DFT results

formula, space group, system, method, remark, net magnetic moment of the simulation cell (spin only) [μ_B], largest local spin magnetic moment μ_spin [μ_B]
SnGe3Si2N8, "Pm, #6", "neutral N monovacancy (V_{N}) (site 4 of 8), cell size N_atoms = 28", r²SCAN, doubtful, 0.500, 0.112